Simulation summary

| crystal | space group | case | functional | distance from cobalt to the furthest atom in its first coordination sphere [Å] | relative volume variation [%] |
|---|---|---|---|---|---|
| monoclinic CoZr2Ge2 | C2/m | pressurized to 5 GPa | r2SCAN | 2.423 | -2.994 |